DFT results

crystal & space group & theory & electronic density of states near the Fermi level (within about 0.2 eV) [states/eV per atom] \\
\hline
Ir2NiCoAl4 & Cmmm, #65 & AM05 & 0.420 \\